Calculated properties

formula & system & method & remark & result \\
\hline
V_O defect in the interface region of a-SiO₂ on a-InGaZnO₄ & 0.3 Å into the amorphous SiO2 from interface 1 & DFT-r2SCAN & one site in one model; a metastable level in HSE06; the same calculation in HSE06 missed its lab check & Et − Ev (+1/0), a-InGaZnO₄ 1.47 eV \\
oxygen-vacancy–chlorine complex near the interface of an amorphous Al₂O₃ film on amorphous InGaZnO₄ & 6.4 Å into the amorphous InGaZnO4 from interface 1 & DFT-HSE06 & one site in one model; a metastable level; includes a wider rearrangement of the stack; this method missed its lab check & Et − Ev (+3/+2), a-InGaZnO₄ 1.08 eV \\